First-principles data

BaRh3Sn2 [P6/mmm] | r2SCAN+SOC | volume 21.1 Å³ per atom
Cu10AlCo [P-62m] | DFT (r2SCAN) (remark: doubtful) | refractive index at 589 nm 1.644